Calculated properties

SevenNet-l3i5 (machine-learned potential) gives tetragonal BiAlO2S (space group P4mm, No. 99) (remark: without LO-TO splitting) a maximum zone-center phonon frequency (no LO-TO splitting) of 543 cm-1.
SOGGA gives Cs2K2ZnP2 (space group R-3m) (remark: without LO-TO splitting) a maximum zone-center phonon frequency (no LO-TO splitting) of 412 cm-1.
MACE-MPA-0 (machine-learned potential) gives trigonal HfTaSi2C4 (space group P3m1, No. 156) (remark: without LO-TO splitting) a maximum zone-center phonon frequency (no LO-TO splitting) of 659 cm-1.
PET-OMAD-S (machine-learned potential) gives rhombohedral SnCd3SeTe3 (space group R3m, No. 160) (remark: without LO-TO splitting) a maximum zone-center phonon frequency (no LO-TO splitting) of 142 cm-1.
DFT-PBEsol gives cubic Sc-Ni-Co-In compound ScNiCoIn (space group F-43m, No. 216) (remark: without LO-TO splitting) a maximum zone-center phonon frequency (no LO-TO splitting) of 252 cm-1.
PET-OMat-S (machine-learned potential) gives orthorhombic Ag2ZnSiS2Se2 (space group Fmm2, No. 42) (remark: without LO-TO splitting) a maximum zone-center phonon frequency (no LO-TO splitting) of 446 cm-1.
DFT-r2SCAN gives orthorhombic Ni-Ta-Al compound Ni2TaAl3 (space group Cmmm, No. 65) (on the lattice of Ti2TaAl3) (remark: without LO-TO splitting) a maximum zone-center phonon frequency (no LO-TO splitting) of 309 cm-1.
DFT-PBEsol predicts that orthorhombic Pd-Al compound PdAl (space group Pmmn, No. 59) (on the lattice of NiAl) (remark: without LO-TO splitting) has a maximum zone-center phonon frequency (no LO-TO splitting) of 438 cm-1.
PET-OMAD-S (machine-learned potential) predicts that Bf-TiB (remark: without LO-TO splitting) has a maximum zone-center phonon frequency (no LO-TO splitting) of 740 cm-1.
DFT-HSE06 predicts that rhombohedral Hf-V-Pt compound Hf2V3Pt (space group R-3m, No. 166) (+0.75% uniaxial strain along [0001]) (remark: without LO-TO splitting) has a maximum zone-center phonon frequency (no LO-TO splitting) of 316 cm-1.
MACE-MPA-0 (machine-learned potential) gives orthorhombic iron gallium boride Fe2GaB2 (space group Cmmm, No. 65) (remark: without LO-TO splitting) a maximum zone-center phonon frequency (no LO-TO splitting) of 885 cm-1.
DFT-r2SCAN gives Be2Ge2P3Sb (space group C2) (remark: without LO-TO splitting) a maximum zone-center phonon frequency (no LO-TO splitting) of 581 cm-1.
r2SCAN+D3(BJ)-ATM gives Ba3Lu2S6 (space group I4/mmm) (remark: without LO-TO splitting) a maximum zone-center phonon frequency (no LO-TO splitting) of 364 cm-1.
DFT-HSE06 predicts that orthorhombic titanium silicide TiSi (space group Cmcm, No. 63) (remark: without LO-TO splitting) has a maximum zone-center phonon frequency (no LO-TO splitting) of 467 cm-1.
SevenNet-0+D3(BJ) (machine-learned potential) gives monoclinic SnBr2I2 (space group C2/c, No. 15) (at 1.5 GPa) (remark: without LO-TO splitting) a maximum zone-center phonon frequency (no LO-TO splitting) of 245 cm-1.
DFT-PBEsol predicts that Cu3Au-type MnPd3 (remark: without LO-TO splitting) has a maximum zone-center phonon frequency (no LO-TO splitting) of 229 cm-1.
GAM predicts that tetragonal Ta-Tl compound Ta3Tl (space group P4/mmm, No. 123) (remark: without LO-TO splitting) has a maximum zone-center phonon frequency (no LO-TO splitting) of 191 cm-1.
DFT-r2SCAN predicts that LiNbO3-type ZnSnO3 (+1% biaxial strain in the (11-20) plane) (remark: without LO-TO splitting) has a maximum zone-center phonon frequency (no LO-TO splitting) of 690 cm-1.
DFT-r2SCAN predicts that tetragonal calcium rhodium thallium germanide CaRh2TlGe (space group I4mm, No. 107) (at 5 GPa) (remark: without LO-TO splitting) has a maximum zone-center phonon frequency (no LO-TO splitting) of 288 cm-1.
DFT-PBEsol gives monoclinic barium strontium scandium sulfide BaSrSc2S6 (space group Cm, No. 8) (remark: without LO-TO splitting) a maximum zone-center phonon frequency (no LO-TO splitting) of 425 cm-1.
PET-MAD-S 1.6 (machine-learned potential) predicts that Mg2Cd4TeSSe4 (space group C2/m) (remark: without LO-TO splitting) has a maximum zone-center phonon frequency (no LO-TO splitting) of 230 cm-1.
PET-OMat-S (machine-learned potential) predicts that trigonal europium manganese phosphide EuMn2P2 (space group P-3m1, No. 164) (remark: without LO-TO splitting) has a maximum zone-center phonon frequency (no LO-TO splitting) of 365 cm-1.
DFT (LDA) predicts that B2 CoGa (space group Pm-3m) (remark: without LO-TO splitting) has a maximum zone-center phonon frequency (no LO-TO splitting) of 251 cm-1.
DFT-HSE06 gives NbAgCu4 (space group F-43m) (on the lattice of NbRuCu4) (remark: without LO-TO splitting) a maximum zone-center phonon frequency (no LO-TO splitting) of 386 cm-1.